Calculated properties

transition-state theory on rev-vdW-DF2//r²SCAN+rVV10 gives the etch step (*CH2)(*O)2SiF + H(g) → (*CH2)(*O)SiHF + *O• (H• breaking the Si-O back bond, from the Si side; CH2 in place of one of the site's O neighbours) on SiO2(101) surface in the α-cristobalite phase with a silanol number of 4.9 OH/nm² (single silanols) (simulation box with 1.63 nm² in-plane area) (remark: r2SCAN+rVV10 missed its lab check on barriers; a lower path may exist; semilocal DFT tends to lower or remove radicals' barriers; the saddle may be that of another motion) a log10 of the rate of crossing the barrier in s⁻¹ (from the gas at 1 Torr, per free site, 25 °C) of -29.3, a log10 of the rate of crossing the barrier in s⁻¹ (from the gas at 1 Torr, per free site, 250 °C) of -14.6 and a log10 of the rate of crossing the barrier in s⁻¹ (from the gas at 1 Torr, per free site, 600 °C) of -6.8.